Calculated properties

According to PBE0-D3(BJ), the gas-phase reaction SiF3(Me-amd) → SiF2(Me-amd) + F (Me-amd: N,N'-dimethylacetamidinato) has a r(Si-F), leaving ligand, reactant geometry of 1.618 angstrom, a total Wiberg-Mayer bond index to the leaving ligand of 0.60, a k_rel (relaxed force constant) of the bond undergoing dissociation of 447 N/m, a q_Bader(LG), reactant (LG = leaving group) of -0.86 e and a non-ZPE-corrected dissociation energy to fragments in their unrelaxed geometries of 684 kJ mol⁻¹.